First-principles data

At the PBEsol ΔSCF on HSE06 geometries level, an O atom (bonded to 2 Si at 1.61 to 1.64 Å with an angle of 141°; 4.1 Å from the defect's centre; 0.8 Å into the amorphous SiO2 from the Si0.75Ge0.25/SiO2 interface at the channel's lower face) at a Si dangling bond (backed by two Ge and one Si) with added Cl (charge 0; 0.1 Å into the Si0.75Ge0.25 from the Si0.75Ge0.25/SiO2 interface at the channel's lower face) in a stack of HfO$_{2}$ with an interfacial layer of SiO$_{2}$ on Si$_{0.75}$Ge$_{0.25}$(001) strained to match silicon (remark: atoms' shifts narrowly missed their lab check; one small model of the interface; the alloy is an ordered stand-in) shows a core-level O 1s binding-energy shift (relative to the same atom without the defect) of 0.08 eV, an initial-state part of the O 1s shift (relative to the same atom without the defect) of 0.10 eV and a final-state (screening) part of the O 1s shift (relative to the same atom without the defect) of -0.02 eV. At the r2SCAN ΔSCF level, an O atom (neighbours In at 2.06 Å (which has 4 O), In at 2.13 Å (6 O), In at 2.13 Å (6 O), In at 2.46 Å (6 O)) in amorphous In-Zn-O with In:Zn = 5:1 (melt-quench model no. 5, without defects) (remark: not checked against measurements; a learned potential made the glass) shows a core-level O 1s binding-energy shift (relative to its element's mean in the defect-free film) of 0.05 eV. According to PBEsol ΔSCF on HSE06 geometries, an O atom (bonded to 1 Si at 1.59 Å and 1 Hf at 1.97 Å with an angle of 129°; 3.0 Å from the defect's centre; 0.3 Å into the amorphous SiO2 from the SiO2/HfO2 interface nearest the channel's upper face) at an O vacancy (charge 0; 0.9 Å into the amorphous HfO2 from the SiO2/HfO2 interface nearest the channel's upper face) in a stack of Si(110)/SiO$_{2}$/HfO$_{2}$ stack (remark: atoms' shifts narrowly missed their lab check; one small model of the interface) has a core-level O 1s binding-energy shift (relative to the same atom without the defect) of -0.01 eV, an initial-state part of the O 1s shift (relative to the same atom without the defect) of 0.08 eV and a final-state (screening) part of the O 1s shift (relative to the same atom without the defect) of -0.09 eV. At the r2SCAN ΔSCF level, an O atom (neighbours In at 2.10 Å (which has 5 O), In at 2.13 Å (4 O), In at 2.19 Å (6 O), In at 2.27 Å (7 O); 2.68 Å from the defect) at an O vacancy holding one H (charge +1; as H on metal; the missing O was bonded to 4 In; nearest metals In at 1.9 Å, In at 2.3 Å, In at 2.6 Å, In at 2.8 Å and In at 3.3 Å) in amorphous In-Ga-O with In:Ga = 3:1 (remark: not checked against measurements; a learned potential made the glass; without the cell's charged background, about 0.2 eV higher per unit of positive charge) shows a core-level O 1s binding-energy shift (relative to its element's mean in the defect-free film) of 0.51 eV. At the r2SCAN ΔSCF on r2SCAN+rVV10 geometries level, an O atom (bonded to C, and to Ru of the surface; one of 4 alike) of intact adsorbed dicobalt hexacarbonyl tert-butylacetylene on adsorbate-free Ru(0001) (surface coverage 0.63 nm⁻²) (remark: not checked against measurements; partly dissociated, with a bond stretched by over 18%) shows a core-level O 1s binding-energy shift (relative to O bonded to C in gaseous CCTBA, after adding the adsorbate-free surface's work function) of -3.74 eV, an initial-state part of the O 1s shift (relative to O bonded to C in gaseous CCTBA, after adding the adsorbate-free surface's work function) of -0.72 eV and a final-state (screening) part of the O 1s shift (relative to O bonded to C in gaseous CCTBA, after adding the adsorbate-free surface's work function) of -3.02 eV. At the r2SCAN ΔSCF on HSE06 geometries level, an O atom (bonded to 2 Hf at 1.95 to 1.97 Å with an angle of 112°; 4.5 Å from the defect's centre; 0.3 Å into the monoclinic HfO2 from the interface) at interstitial H (charge -1; 4.1 Å into the amorphous SiO2 from the interface) in a stack of monoclinic HfO2(001) on amorphous SiO2 (remark: atoms' shifts narrowly missed their lab check; one small model of the interface) shows a core-level O 1s binding-energy shift (relative to the mean line inside the monoclinic HfO2 without the defect) of -1.40 eV. According to HSE06 ΔSCF, an O atom (bonded to 1 C at 1.45 Å and 1 Si at 1.64 Å with an angle of 124°; 3.1 Å from the defect's centre; 1.1 Å into the amorphous SiO2 from the interface) at interstitial H (charge 0; spin moment 1 μB; 0.1 Å into the 4H-SiC from the interface) in a stack of SiO$_{2}$/4H-SiC(1$\bar{1}$00) (remark: atoms' shifts narrowly missed their lab check; one small model of the interface; the mean of any spin-split line) has a core-level O 1s binding-energy shift (relative to the same atom without the defect) of 0.09 eV. According to PBEsol ΔSCF on HSE06 geometries, an O atom (bonded to 3 Al at 1.79 to 1.85 Å; 2.6 Å from the defect's centre; 3.0 Å into the amorphous Al2O3 from the interface) at an O vacancy (charge +2; 2.1 Å into the amorphous Al2O3 from the interface) in a stack of amorphous Al2O3 on amorphous In3GaZn2O8 (remark: atoms' shifts narrowly missed their lab check; one small model of the interface; includes a wider rearrangement of the stack; atoms move off their sites) has a core-level O 1s binding-energy shift (relative to the same atom without the defect) of 1.23 eV, an initial-state part of the O 1s shift (relative to the same atom without the defect) of 1.21 eV and a final-state (screening) part of the O 1s shift (relative to the same atom without the defect) of 0.02 eV.